Cs2AgInCl6 double perovskite [#225]; r2SCAN; net magnetization 0.00 μB per atom
MgBrF [#8]; r²SCAN+rVV10; net magnetization 0.00 μB per atom
NaTl2FeCl6 [Fm-3m]; r²SCAN+rVV10; net magnetization 0.00 μB per atom
KNaMnSi4O10 [#2]; r²SCAN+U; net magnetization 0.00 μB per atom
Si(NH3)H3I [#31]; r²SCAN+D4; net magnetization 0.00 μB per atom
TlHgAuTe2 [#62]; r²SCAN+rVV10; net magnetization 0.00 μB per atom
PbBeF4 [#4]; HSE06+D3; net magnetization 0.00 μB per atom
Li2Fe2WO8 [P1]; r²SCAN+U; net magnetization 0.00 μB per atom
CrO2H [#166]; r²SCAN+U; net magnetization 0.00 μB per atom
Fr2TeAt6 [#186]; r²SCAN+rVV10; net magnetization 0.00 μB per atom
Ba4Mn3O9 [#44]; r²SCAN+U; net magnetization 0.00 μB per atom
DyO(OH) [#11]; r2SCAN (remark: 4f moments left out); net magnetization 0.00 μB per atom